WMoSe₂S₂ (space group #187) (temperature: 300) was studied in r2SCAN+rVV10, where its LTC in the direction of easiest heat flow at room temperature from the phonon Boltzmann equation at the r2SCAN level equals 87.43 W m-1 K-1, its isotropic average of the lattice thermal conductivity tensor at room temperature without isotopic disorder (phonon Boltzmann equation, r2SCAN meta-GGA) equals 69.49 W m-1 K-1, its four-phonon scattering fraction for heat-carrying modes at room temperature from the Boltzmann transport equation with r2SCAN equals 2.8 %, its thermal-conductivity-weighted median phonon mean free path at room temperature from r2SCAN BTE calculations equals 220.6 nm, its κ_lat along the a axis at room temperature from the phonon Boltzmann equation in r2SCAN equals 87.43 W m-1 K-1 and its b-axis κl at room temperature obtained by solving the BTE with the r²SCAN functional equals 87.43 W m-1 K-1.
K₆(O₂)Br₄ (space group #167) (element: O) was studied in BSE on r2SCAN, where its Bethe-Salpeter exciton binding energy Eb of the first O 1s absorption peak equals 2.3 eV and its O K-edge linear dichroism equals 15.12 Mb.
vacancy-ordered double perovskite cesium hexachlorostannate (temperature: 300) was studied in Boltzmann equation in PET-MAD, on a structure that the potential relaxed and DFT didn't, where its isotropic average of the lattice thermal conductivity κl at room temperature from MLP-based BTE calculations equals 0.48 W m-1 K-1, its maximum directional lattice thermal conductivity κ_lat at room temperature (BTE with MLIP force constants) equals 0.48 W m-1 K-1, its lowest directional lattice thermal conductivity at room temperature from the Boltzmann transport equation with a machine-learning interatomic potential equals 0.48 W m-1 K-1, its lattice thermal conductivity anisotropy ratio κ_max/κ_min at room temperature (BTE, machine-learned potential) equals 1.00, its MLIP-BTE average κ_lat at room temperature with no isotope scattering equals 0.49 W m-1 K-1 and its average fractional linewidth Γ/ω at room temperature from the phonon BTE with an ML potential equals 7.96 %.
CaCuSF (space group #129) was studied in DFT-r2SCAN, where its net spin moment equals 0.00 μB/atom.
CaSi(BO₃)₂ (space group #148) was studied in DFT-r2SCAN, where its enthalpy of formation equals -2.90 eV per atom.
TlBaLaSc2Se2S4 (space group Cc) was studied in DFT-HSE06, where its computed direct band gap equals 2.43 eV.
Within r2SCAN+rVV10, AlSbSiB₃N₃Te (space group #143) is found to have a volume of 18.9 Å³/atom.
Within DFT-r2SCAN, the CaMnB₄(1 1 0) surface (space group #55) is found to have a surface energy γ of 2.49 J m-2.